At the DFT (LDA) level, an antiparallel bilayer of WS2 on MoS2 midway between AbA BaB and AbA CbC stacking (stacking read from the bottom up, capitals denote anions, lattice-matched by strain, electrostatically doped in a symmetric double-gate geometry, carrier temperature 300 K, ions clamped) (remark: not checked against measurements) shows an electronic free energy relative to AbA BaB stacking with 3×10¹³ electrons per cm² of 28.14 meV per unit cell.